Calculated properties

an N vacancy near the interface of Si3N4 on GaN(1-100), 1.3 Å into the amorphous Si3N4 from interface 2, at a site bonded to 3 Si / TASK (remark: one site in one model; one charge is only metastable; not converged with the cell's size; the same calculation in HSE06 missed its lab check) / Et − Ev (+1/0), GaN 3.84 eV / Et − Ev (+1/-1), GaN 3.50 eV / Et − Ev (0/-1), GaN 3.15 eV
interstitial H near the interface of SiO2 on GaN(1-100), 1.3 Å into the GaN from interface 2, bonded to 1 N at charge +1, bonded to 3 Ga at charge -1 / HISS (remark: one site in one model; a metastable level in HSE06; the H stays a proton, with its electrons on the stack's own atoms; its depth differs with its charge; the same calculation in HSE06 missed its lab check) / Et − Ev (0/-1), GaN 3.43 eV